Calculated properties

When trigonal Pt4TiSSe9 [P3m1] is calculated with rVV10, the density is 7.908 g/cm³, the mean distance to the nearest neighbour is 2.557 Å, the lattice constant a is 3.769 Å, the lattice constant c is 26.81 Å and the mean distance from the Pt site to its 6 nearest neighbours is 2.558 Å. When monoclinic PbMgSeTe [P2/m] is calculated with PET-MAD-S 1.6 (machine-learned potential), the formation energy is -0.8 eV per atom. We ran rev-vdW-DF2 on CuAs2O6 [P-1] (-0.8% uniaxial strain along [010]) and found that its calculated band gap is 0.7 eV. When orthorhombic GaNbO4 [Pnc2] is calculated with r2SCAN (remark: doubtful), the mean electron effective mass is 2.74 electron masses. When tetragonal Ti3Fe4Ga [P4/mmm] (+1.5% biaxial strain in the (001) plane) is calculated with TM, the reflectance at 589 nm is 59.04 %, the refractive index at 589 nm is 5.041, the extinction coefficient at 589 nm is 3.569, the refractive index at 193 nm is 1.115 and the extinction coefficient at 193 nm is 2.206. We ran r2SCAN on rhombohedral Ba2LiO2F [R-3m] and found that its formation energy is -2.8 eV per atom. We ran LDA on cubic Mn3Ga [Fm-3m] (at 1.5 GPa) and found that its volume is 11 Å³ per atom. When rhombohedral RbNCO [R3m] (on the lattice of KNCO) is calculated with PET-MAD-S 1.6 (machine-learned potential) (remark: without LO-TO splitting), the highest zone-center phonon frequency is 2210 cm⁻¹.